Calculated properties

Formula	System	Theory	Remark	Result
amorphous SiO2 surface with an OH density of 4.1 nm⁻²	reaction [C2H3O2]* + WCl5 → Cl* + [C2H3O2]WCl4 at a full inhibitor layer of acetic acid (bound by AcOH + OH* → C2H3O2* + H2O; 3.4 per nm²), less one molecule per cell,, supercell area of 1.45 nm²	rev-vdW-DF2//r2SCAN+rVV10	not checked against measurements; an unconfirmed saddle; one patch of a glass that a learned potential made; the slab has a lower form	apparent activation energy relative to the separated reactants 0.61 eV; barrier height measured from the adsorbed state 1.70 eV
the reaction BH2OH* → BHOH* + H* on Ru(0001)	-	optB88-vdW//rev-vdW-DF2	the same calculation in rev-vdW-DF2 missed its lab check	transition-state energy relative to the adsorbed reactant 0.05 eV; transition-state energy referenced to the vapour-phase reactant -1.87 eV